Computed values

| compound | case | method | remark | +3/+2 CTL referenced to the VBM of amorphous ZrO2 [eV] |
|---|---|---|---|---|
| V_O + H near the interface of a-ZrO2 on a-Al2O3 | 0.6 Å from interface 1 on the amorphous ZrO2 side | r2SCAN | one site in one model; a metastable level in HSE06; the glass itself may hold the carrier; the passivant doesn't stay bonded at the defect; a nearby site is lower; a lower state of another sort isn't counted; includes a wider rearrangement of the stack; its depth differs with its charge; the same calculation in HSE06 missed its lab check | 3.09 |
| oxygen vacancy with 2 incorporated hydrogen atoms near the interface of amorphous ZrO2 on amorphous SiO2 | 0.3 Å from interface 1 on the amorphous ZrO2 side | HISS | one site in one model; a metastable level in HSE06; the passivant doesn't stay bonded at the defect; the defect moves or rebonds away from this site; the same calculation in HSE06 missed its lab check | 2.02 |